Calculated properties

5-fold site on the ScF₃(100) surface, ligand transfer F* + AlCl(CH3)2 → CH3* + AlFCl(CH3), which hands CH3 to a top Sc atom (originally bonded to 5 F), 1.62 nm² cell by r²SCAN+rVV10 (remark: this method missed its lab check on barriers; a higher saddle may lie on the way; a lower path may exist; the barrier may be largely the molecule's release from another site) -> activation barrier (from the adsorbed state) 0.73 eV, transition-state energy (relative to the separated reactants) -1.63 eV, reverse barrier (from the adsorbed products) 0.17 eV
amorphous InGaZnO4 of low density (5.24 g/cm³), Ga atom (neighbours O at 1.88, 1.94, 2.00 and 2.04 Å; H at 1.59 Å; nearest metal Zn at 3.06 Å; 1.59 Å from the defect) at an O vacancy holding one H (charge 0; as H on metal; the missing O was bonded to 2 Ga and 1 Zn; nearest metals Ga at 1.8 Å, Ga at 2.0 Å, Zn at 2.3 Å, In at 3.4 Å and In at 3.9 Å) by r2SCAN meta-GGA (remark: a learned potential made the glass; it may ionize in a larger cell; this form is never the stable one in HSE06) -> net s spin on the atom (in its PAW sphere) 0.015 electrons, net p spin on the atom (in its PAW sphere) 0.019 electrons, net d spin on the atom (in its PAW sphere) 0.003 electrons
gas-phase reaction Mo(iPr-amd)3 + H2 → MoH(iPr-amd)2 + HiPr-amd, iPr-amd: N,N'-diisopropylacetamidinato by transition-state theory on ωB97M-V//PBE0-D3(BJ) (remark: not checked against measurements; the saddle lies below the separated products; oxidative addition wasn't searched) -> log10 of the rate per molecule in s⁻¹ under 100 Pa of the co-reactant (200 °C) -8.0, log10 of the rate per molecule in s⁻¹ under 100 Pa of the co-reactant (300 °C) -6.0, log10 of the rate per molecule in s⁻¹ under 100 Pa of the co-reactant (400 °C) -4.5
monoclinic HfO₂ in No. 14, Ca substitutional on Hf, net spin 0 μB at charge 0 and 1 μB at charge -1, in a metastable form at charge -1 by DD-r²SCAN (remark: one charge is never the lowest (negative U); one vibration describes it poorly; the host also self-traps holes; from an extrapolated curve; such barriers missed their lab check, and real ones can be far lower) -> classical capture barrier from the configuration-coordinate curves (hole capture at charge -1) 0.70 eV, Marcus capture barrier (hole capture at charge -1) 0.24 eV
a-Si₃N₄ with 4.3 F/nm² and 4.3 NH/nm², reaction Ru(tmm)(CO)3 → Ru(tmm)(CO)2* + CO (Ru(tmm)(CO)3 = tricarbonyl(trimethylenemethane)ruthenium), 1.16 nm² cell by ωB97M-V//r²SCAN+rVV10 (remark: r2SCAN+rVV10 missed its lab check on barriers; its edge-sharing tetrahedra may be unusually reactive; one patch of a glass that a learned potential made; the slab has a lower form) -> activation barrier (from the adsorbed state) 2.10 eV, transition-state energy (relative to the separated reactants) 1.37 eV
surface dissociation step N₂(ad) → 2 N(ad) on molybdenum(110) with a pre-existing oxygen coverage of 10.7 atoms per nm², 1.12 nm² cell by harmonic transition-state theory on optB88-vdW//rev-vdW-DF2 (remark: the same calculation in rev-vdW-DF2 missed its lab check on clean surfaces' barriers; the layer rearranges into a higher form than its reference, and a lower one may exist; the layer has a lower arrangement that the search missed; the barrier may be far too high, as the path may not begin at the reactant's lowest pose) -> log10 of the backward rate constant in s⁻¹ (300 °C, per site at unit coverages) -18.2
hydrogenated amorphous silicon, with 10% H (modelled as H12Si108), one HCl molecule by rev-vdW-DF2 on r²SCAN+rVV10 geometries (remark: not checked against measurements; a learned potential made the glass; for the intact gas, which may also react with the glass) -> solution energy at the lowest site (from the free gas, negative if bound, median over 5 cells) -0.17 eV
tetragonal (P42/nmc) ZrO2 with Sr on 6.25% of the cation sites and compensating vacancies on 3.12% of the O sites, clamped to the polar phase's (111) plane at 0% biaxial strain, in its own lowest orientation, one quasi-random Zr30Sr2O62 cell by r²SCAN+rVV10 (remark: not checked against measurements) -> mean optical permittivity 4.97
a free-standing (001) film of 6 cation layers cut from polar orthorhombic (Pca21) ZrO2, polar axis c, with 1 × (F⁻ added on the positive face and O replaced by F on the negative face) per 27 Å² cell by r²SCAN on r²SCAN+rVV10 geometries (remark: not checked against measurements) -> surface energy (mean of both faces, relative to the crystal and free HF and H2O at 0 K) 1.0 J/m2, energy relative to the bulk monoclinic (P21/c) phase and free HF and H2O at 0 K 325.4 meV per cation, energy of the crystal that it was cut from relative to the bulk monoclinic (P21/c) phase 50.0 meV per cation, vacuum level at the polarization's positive face minus that at its negative face -1.08 eV
interstitial H near the interface of amorphous HfO2 on monolayer WSe2, 6.7 Å into the amorphous HfO2 from interface 2, bonded to 1 O at charge +1, bonded to 2 Hf at charge -1 by HSE06+D3(BJ) (remark: one site in one model; shallow levels aren't counted) -> stable charge with the Fermi level at the VBM of monolayer WSe2 1 e, stable charge with the Fermi level at the CBM of monolayer WSe2 -1 e
amorphous In-Zn oxide (In:Zn = 1:3), Zn atom (neighbours O at 1.91, 1.91 and 1.92 Å; H at 1.80 Å; nearest metal Zn at 2.84 Å; 1.8 Å from the defect) at an O vacancy holding two H (charge +1; as two H on metals; the missing O was bonded to 1 In and 3 Zn; nearest metals In at 1.9 Å, Zn at 2.1 Å, Zn at 2.2 Å, Zn at 2.4 Å and In at 3.3 Å) by HSE06 on r²SCAN geometries (remark: a learned potential made the glass; the structure isn't a minimum in HSE06; the isotropic part lacks core polarization; this form is never the stable one in HSE06) -> isotropic ⁶⁷Zn hyperfine coupling -37.9 MHz, principal ⁶⁷Zn hyperfine value (smallest in size) -24.0 MHz, principal ⁶⁷Zn hyperfine value (middle in size) -41.0 MHz, principal ⁶⁷Zn hyperfine value (largest in size) -48.7 MHz
amorphous phase of Hf₂Si₂O₅N₂, reaction Hf-O + H2O → Hf-OH + H-O of one molecule with one Hf-O bond, at one 2.11 Å bond picked as typical, with the attacked Hf bonded to 4 O and 2 N, and the leaving O to 1 Si and 2 Hf at angles of 97° and 100° to the bond by rev-vdW-DF2 on r²SCAN+rVV10 geometries (remark: barely checked against measurements; a learned potential made the glass; other bonds change too; probably about 0.2 eV too low, to judge by coupled cluster on molecules; the search is unsure in glasses with a metal; includes the molecule's move from another atom, where it may react more easily; the attacked bond doesn't fully break; a higher saddle may lie on the way) -> activation barrier (from the molecule's lowest state beside the bond) 1.63 eV